DFT results

Crystal; Symmetry; Case; Functional; Remark; Result
HfSiO4; I41/amd; Cu on Hf's site, in its lowest form at each charge; DD-r²SCAN; "the supercell may bias an open shell's anisotropy; not checked against measurements"; "gradient of formation energy against tensile biaxial strain, (001) plane, charge -1, p-type limit (E_F at VBM) 154 meV/%; minimum ∂E_form/∂ε over orientations, uniaxial tension along [100] with lateral relaxation, charge state -1, Fermi level at E_v 67 meV/%; strain coefficient of the formation energy (tension positive) for uniaxial loading along [100] with free lateral relaxation, most positive over orientations, charge -1, Fermi level at E_V 80 meV/%"
SnF₄ in its bulk form; I4/mmm; etch reaction SnF4(s) + 4 Hacac(g) → Sn(acac)4(g) + 4 HF(g); rev-vdW-DF2//r²SCAN+rVV10; only r2SCAN+rVV10 has a lab check's verdict; overall reaction energy per atom removed 2.06 eV
reaction Ta(N(CH3)2)(NH2)* + H* → Ta(NH2)* + HN(CH3)2* on N-terminated ε-TaN(10-11); -; -; rev-vdW-DF2; this method puts whole depositions too far uphill; ΔE_rxn (species adsorbed separately) 1.04 eV
bixbyite In₂O₃; -; nickel-on-indium substitution, In(S₆) site, q = +1, without phonon-carrier scattering, n_def = 1e20 cm⁻³; r²SCAN + T-matrix and Boltzmann transport; "this method missed its lab check on dopants that give free carriers; the defect's scattering is probably a little low; the change in the bonds probably reaches beyond the atoms calculated"; "relative lowering of the 300 K lattice thermal conductivity 7.3 %; excess thermal resistivity at 300 K 5.9 m K/kW"
hexagonal La2O3; P-3m1; H migration by the interstitial mechanism, path: the lowest for long-range travel within one plane, charge -1; r2SCAN; not checked against measurements; "lowest principal value of the migration dipole tensor, P_saddle − ⟨P_ground⟩ with the ground state averaged over its orientations (positive when it dilates the lattice) -1.3 eV; middle eigenvalue of ΔP = P_saddle − ⟨P_ground state⟩, with ⟨ ⟩ the average over orientations (positive for lattice expansion) 8.5 eV; highest principal value of the activation elastic dipole tensor (saddle point minus orientation-averaged ground state, positive for expansion) 11.6 eV"
disordered bcc W₀.₉₁₇Re₀.₀₈₃ alloy slipped on (110) by half the Burgers vector 1/2[11̄1]; -; no segregation; PBEsol on r²SCAN geometries; not checked against measurements; E_GSF 1660 mJ/m²
cyclo[C(O)CCHCHCH](ads) → CHCHCHCCO(ads) on Cu(111); -; -; rev-vdW-DF2; not checked against measurements; ΔE_rxn (species adsorbed separately) 0.61 eV
Pd₇Se₂; P2₁/c; r²SCAN geometry, b < a < c setting; r²SCAN + spin-orbit coupling; -; Fermi velocity averaged over the Fermi surface 2.73 ×10⁵ m/s
HfO₂ (polar orthorhombic Pca2₁) doped with Cr on 6.25% of the cation sublattice and charge-balanced by vacancies on 1.56% of O sites; -; stress-free, Hf₃₀Cr₂O₆₃ SQS supercell, one configuration; HSE06; not checked against measurements; "a-axis lattice constant 5.240 Å; lattice constant b 5.026 Å; c-axis length 5.048 Å"
the aqueous equilibrium [Ti(OH)4(H2O)2] + C7H6O2 ⇌ [Ti(C7H5O2)(OH)3(H2O)2] + H2O; -; ligand, in any protonation state: benzoate; PBE0-D3(BJ)/SMD//B3LYP-D4 with 12 explicit outer waters; not checked against measurements, and ωB97M-V/SMD's mean absolute error on binding constants is 1.8 log units; common logarithm of the reaction equilibrium constant at 25 °C 7.2
Sc+Ta co-substituted HfO₂ with the tetragonal P42/nmc structure (cation-site fractions: 12.5% Sc, 12.5% Ta); -; stress-free, Hf₂₄Sc₄Ta₄O₆₄ SQS supercell, one configuration; PBEsol; "the same calculation in r2SCAN+rVV10 missed its lab check; the tetragonal cell is distorted, and is tetragonal only on average"; "ε_r^S (static, mean) 37.1; minimum principal static dielectric constant (clamped, constant strain) 19.4; middle eigenvalue of the static dielectric tensor at fixed strain 38.6; highest principal component of the static clamped-strain permittivity 53.3"
Si; -; interstitial arsenic, spin magnetic moments of 1 and 0 μB in charge states 0 and -1, respectively; HISS; such values missed their lab check; "reorganization energy in charge state 0, from the optimized geometry of charge state -1 0.16 eV; reorganization energy in charge state -1, from the optimized geometry of charge state 0 0.12 eV"
HfN; Fm3̄m; tantalum-on-hafnium substitution; r2SCAN; -; "Bader charge on Ta 1.70 e; μ(Ta) 0.0 μ_B; defect relaxation volume -2.0 Å^3; closest Ta-N contact 2.28 Å"
gas-phase reaction As(SiH3)Cl2 → AsCl2 + SiH3; -; -; a collision-limit estimate on r²SCAN-D4//PBE0-D3(BJ); not checked against measurements; "upper limit of log10 k∞ (k∞ in s⁻¹) at 200 °C -6.1; upper limit of log10 k∞ (k∞ in s⁻¹) at 300 °C -1.9; upper limit of log10 k∞ (k∞ in s⁻¹) at 400 °C 1.0"
Si-doped antipolar orthorhombic HfO₂ (Pbca, 6.25% cation substitution, dopants filling neighboring cation planes one after another, planes normal to the polar-phase b axis); -; σ = 0, Hf₃₀Si₂O₆₄ supercell; PBEsol; not checked against measurements; "smallest pseudocubic lattice constant 4.978 Å; intermediate axis length of the pseudocubic unit cell 5.038 Å; largest pseudocubic lattice parameter 5.183 Å"
AlH(CH3)2 adsorbed on Al/Sc-terminated Al3Sc(111); -; -; rev-vdW-DF2; some starts fell apart, so it may be short-lived; "zero-point energy change on adsorption (ΔZPE) 0.02 eV; net QTAIM charge on the adsorbate -0.69 e; ΔΦ upon adsorption (1 adsorbate per 1.16 nm²) -0.23 eV; highest harmonic wavenumber of the adsorbate 3019 1/cm"
the first transition state in the aqueous oxidation of the Si-Ge bond of SiH(GeH3)(SiH3)-GeH3 (a cluster model of SiGe) by HO2⁻; -; "3 further explicit waters, etchant at 1 mol/L, multistep oxidation; at this point: Si-O forms"; ωB97M-V/SMD//B3LYP-D4; -; "Si–Ge(leaving group) Wiberg bond index 0.97; intrinsic atomic orbital partial charge on the central silicon atom 0.21 e; partial charge on the leaving germanium from intrinsic atomic orbital analysis 0.23 e; Wiberg bond index (WBI) for the incipient Si–O bond 0.18"
wurtzite-type GaN with lanthanum substituted on 33.3% of the cation sites; -; stress-free, Ga₃₂La₁₆N₄₈ SQS supercell, one configuration; r²SCAN+rVV10; -; "effective coordination number of gallium 3.9; average bond length of Ga 1.981 Å; effective coordination number of lanthanum 4.0; average bond length of La 2.376 Å; effective coordination number of nitrogen 3.2; average bond length of N 2.018 Å"
Ga₂O₃ in the amorphous phase; -; "O vacancy holding one H (charge 0; with one electron trapped on metals)"; LAK on r²SCAN geometries; "not checked against measurements; a learned potential made the glass; such forms are almost never the stable ones; some sites may ionize in a larger cell"; "total In, Ga and H hyperfine broadening of the ESR signal (1σ), average of 23 sites 113.1 mT; minimum standard deviation of the full EPR spectrum due to In, Ga and H hyperfine coupling among 23 sites 40.8 mT; second-moment width √M_2 of the whole EPR spectrum from In, Ga and H hyperfine couplings (highest of 23 sites) 194.1 mT; 1σ scatter over 23 sites in the square root of the second central moment of the full ESR spectrum from In, Ga and H hyperfine splittings 43.4 mT"
hexafluorobutadiene adsorbed on bare Co(0001); -; molecular adsorbate, areal density 1.19 nm⁻²; vdW-DF2; -; length of the shortest adsorbate-to-surface C-Co bond 1.98 Å
a-Si₃N₄ with 4.3 NH₂/nm² and 4.3 NH/nm²; -; inhibitor layer of 1-octanethiol (bound by OctSH + NH2* → C8H17S* + NH3), grafting density 0.9 molecules/nm², 1.16 nm² simulation cell; r²SCAN+rVV10; "one patch of a glass that a learned potential made; the slab has a lower form; this layer may not form"; "mean S-Si bond length to the surface 2.18 Å; mean q_B of the largest adsorbed fragment of each molecule -0.74 e; change in cell dipole moment relative to the uninhibited surface, positive with the positive end outward -0.19 e Å"
gas-phase EI fragmentation RhH₂Cl + e⁻ → [RhHCl]⁺ (rearrangement ion) + H + 2e⁻; -; -; r²SCAN-D4//ωB97X-D3(BJ); "not checked against measurements; a species has a lower, rearranged form"; thermochemical reaction threshold ΔE(0 K) 11.16 eV
amorphous indium zinc oxide with an atomic In:Zn ratio of 2:1; -; "In atom (neighbours O at 2.12, 2.15, 2.19, 2.20 and 2.25 Å; nearest metal In at 3.17 Å; 4.87 Å from the defect) at an O vacancy (charge +1; the missing O was bonded to 3 In; nearest metals In at 1.9 Å, In at 2.1 Å, In at 2.2 Å, Zn at 3.5 Å and Zn at 3.6 Å)"; r2SCAN; "a learned potential made the glass; the structure isn't a minimum in HSE06; it may ionize in a larger cell; this form is never the stable one in HSE06"; "s contribution to the local spin moment in the PAW sphere 0.003 electrons; p-electron spin moment of the atom within its PAW sphere 0.001 electrons; d-orbital spin population in the atom's PAW sphere 0.000 electrons"
amorphous SiO2 with 4.1 OH per nm²; -; "reaction O-H* + RuO4 → O-RuO3(OH)* at a full inhibitor layer of 2,2,6,6-tetramethyl-3,5-heptanedione (enol) (bound by Hthd + OH* → C11H19O2* + H2O; 1.4 per nm²), less one molecule per cell,, 1.45 nm² cell, gas at 10 Pa"; transition-state theory on r²SCAN+rVV10; "not checked against measurements; one patch of a glass that a learned potential made; the product can fall back, so it assumes a further step that takes 1 s; the slab has a lower form; with estimated vibrations"; "common logarithm of the net per-site reaction rate in s⁻¹ at 150 °C, competition from other reactions ignored -18.8; common logarithm of the net per-site reaction rate in s⁻¹ at 250 °C, competition from other reactions ignored -17.5; common logarithm of the net per-site reaction rate in s⁻¹ at 350 °C, competition from other reactions ignored -16.7"